Simulation summary

| Formula | Method | Remark | Activation energy (E_a) relative to the adsorbed reactant state [eV] | Transition-state level on the energy profile, with the gas-phase reactant as zero [eV] |
|---|---|---|---|---|
| CH3C(O)NCH2* dissociation to CH3C(O)NCH* + H* at the (10-15) surface of ruthenium | rev-vdW-DF2 | this method missed its lab check | 0.52 | -2.71 |
| MoOI4* dissociation to MoI4* + O* at the (321) surface of molybdenum | optB88-vdW//rev-vdW-DF2 | the same calculation in rev-vdW-DF2 missed its lab check; only an estimate, as no saddle converged; further bonds break past the saddle | 0.13 | -8.09 |